First-principles data

Ho₂Si₄CN₆ in No. 14, P_C, under the most favorable growth conditions for the defect; r2SCAN with HSE06 band edges (remark: further charges may be stable); formation energy with the Fermi level at midgap 2.52 eV
Ir₂CaP₂(101̄0) surface in No. 154, outermost layer a half layer of P, subsurface P and Ir, from the bulk band edges; HSE06 hybrid DFT; E_vac − E_VBM 5.1 eV